First-principles data

Co solute at the Ir Σ5(310)[001] STGB (fcc), on Ir sites, solute coverage 1.07 atoms/nm² | r²SCAN (remark: the solute's site lies off the boundary plane) | shortest Co-Ir distance: 2.44 Å | Bader charge of the Co solute: 0.56 e | expansion normal to the boundary, relative to the clean one: -0.03 Å